Within PET-OMat-S (machine-learned potential), Cd3Zn2S3Te2 in Cm is found to have an arithmetic mean of the Voigt and Reuss shear moduli of 19.62 GPa, a VRH Young's modulus of 51.84 GPa, a Poisson's ratio (Voigt–Reuss–Hill average) of 0.321, a longitudinal wave speed cL in a polycrystal of 3.863 km/s, an isotropic aggregate VS of 1.982 km/s and an elastic Debye temperature θD of 219.7 K. Within PET-OMAD-S (machine-learned potential), the Va_Zr (q = 0) defect (site 3 of 3) in Zr5Ru6Al intermetallic in Immm (24-atom supercell, referenced to the pure elements) is found to have a formation energy E_f of 4.36 eV. Within vdW-DF3-opt1, the Mo_Si defect (12-fold site) in C49 titanium disilicide (12.5% Mo substitution) is found to have a density of electronic states g(E) within roughly 0.4 eV on either side of the Fermi level of 0.474 states/eV per atom. Within r2SCAN+rVV10, the (100) surface of La2AuCu intermetallic in Pmn21 (film 9.3 angstroms in thickness) (remark: doubtful) is found to have a density of electronic states g(E) within roughly 0.2 eV on either side of the Fermi level of 0.962 states/eV per atom. Ag2Cd3HgAl2S8 in Pm was studied in DFT-PBEsol, where its me* equals 0.15 m0. Within AM05, the Cd_In defect (site 4 of 4) in In2BAs3 in P3m1 (sublattice concentration 1/16) (remark: doubtful: it includes the strain energy of another functional's geometry) is found to have a substitution energy of 0.54 eV. The (110) surface of Pd4AuZn5 in P4/mmm (8.1 Å film) was studied in optB88-vdW (remark: doubtful), where its density of electronic states g(E) within roughly 0.2 eV on either side of the Fermi level equals 0.426 states/eV per atom. Within ωB97X, the Bi_Se defect (site 2 of 2) in RbSe (rubidium selenide) in P31m (sublattice concentration 1/18) (remark: doubtful) is found to have a calculated largest energy gap near the Fermi level of 4.985 eV. The Ta_Ca defect (14-fold site) in SrCa8Mg4 intermetallic in C2/m (sublattice concentration 1/16) was studied in r2SCAN+SOC, where its density of electronic states g(E) within roughly 0.4 eV on either side of the Fermi level equals 1.027 states/eV per atom. Co6Ni7Cu intermetallic in P3m1 was studied in DFT-r2SCAN, where its lattice parameter a equals 2.467 Å and its unit-cell edge length c equals 28.31 Å. Within DFT-PBEsol, the Sn_Te defect in zinc-blende beryllium telluride (sublattice concentration 1/27) is found to have a net spin magnetic moment per cell of 2 Bohr magnetons and a largest atomic spin magnetic moment of 0.302 Bohr magnetons. Within DFT-HSE06, the N_B defect in CeCo4B4-type YRh4B4 (sublattice concentration 1/16) is found to have a density of electronic states g(E) within roughly 0.4 eV on either side of the Fermi level of 0.271 states/eV per atom. Within DFT-r2SCAN, Ta2WAl in P4/mmm is found to have a volume of 16.8 A^3/atom. Within DFT-PBEsol, InGa2As2Sb in I-4m2 is found to have a volume of 26.4 A^3/atom. The Sr_Ba defect in BaMgLaRuO6 in I-4 (sublattice concentration 1/4) was studied in vdW-DF2 (remark: not the ground state; doubtful: it includes the strain energy of another functional's geometry), where its substitution energy equals -0.33 eV. Within vdW-DF2, Pb4S3Se in P-1 is found to have a calculated largest energy gap near the Fermi level of 0.724 eV and a calculated occupied-unoccupied gap of 0.724 eV. Within DFT-r2SCAN, the Zn_Sc (q = 0) defect in Sc3Co2Zn3 intermetallic in P-62m (24-atom host supercell) is found to have a density of electronic states g(E) within roughly 0.4 eV on either side of the Fermi level of 0.739 states/eV per atom. Within r2SCAN+SOC, the (001) surface of Mg4In4Sn intermetallic in I4/mmm (film 4.4 angstroms in thickness) is found to have a calculated band gap of 0.00 eV. Within DFT-PBEsol, the (001) surface of IrCo2 in C2/m (5.8 Å film) is found to have a specific surface energy of 2.69 J/m2. Within DFT-HSE06, Ba2PrSbO6 in R-3 is found to have a largest atomic spin magnetic moment of 1.893 Bohr magnetons. Within DFT-PBEsol, Ti3Pt5 intermetallic in P4/mmm is found to have a calculated band gap of 0.00 eV. PtCu6 intermetallic in R-3 was studied in r2SCAN+SOC, where its density of electronic states g(E) within roughly 0.2 eV on either side of the Fermi level equals 0.300 states/eV per atom. The Li_Au defect in Ti4AuC2As in P-6m2 (sublattice concentration 1/4) was studied in HISS, where its density of electronic states g(E) within roughly 0.4 eV on either side of the Fermi level equals 0.451 states/eV per atom. The Ge_Nb (q = 0) defect in Nb2Mn3Ge (niobium manganese germanide) in R-3m (24-atom supercell, referenced to the pure elements) was studied in PET-OMat-S (machine-learned potential), where its formation energy E_f equals 1.38 eV. Within DFT-PBEsol, the (110) surface of Nb5Mn intermetallic in P4/mmm (film 9.0 angstroms in thickness) is found to have a work function φ of 4.47 eV. Within DFT-PBEsol, the (010) surface of SrAuSbSe3 in P21/m (4.0 Å film) is found to have a work function φ of 4.89 eV. The Ga_Cd defect (next to 1 S, 2 Se and 1 Te) in Cd5SSeTe3 in P1 (sublattice concentration 1/15) was studied in PET-MAD-S 1.6 (machine-learned potential), where its substitution energy equals 0.70 eV. Within DFT-PBEsol, the (010) surface of GaAlBAs3 in Imm2 (film 11.3 angstroms in thickness) is found to have a specific surface energy of 0.74 J/m2. Within DFT-HSE06, the (101) surface of Ba5CaMg4 intermetallic in P4/mmm (film 8.4 angstroms in thickness) is found to have a work function φ of 2.54 eV. Ta3Al2C (tantalum aluminum carbide) in P4132 was studied in DFT-r2SCAN, where its volume equals 14.7 A^3/atom. The (100) surface of MgPtGa3 intermetallic in I4mm (film 5.7 angstroms in thickness) was studied in MS-B86bl, where its work function φ equals 3.88 eV. The Pd_Mo defect in molybdenum(VI) oxide-II in P21/m (sublattice concentration 1/8) was studied in r2SCAN+rVV10, where its substitution energy equals 10.07 eV.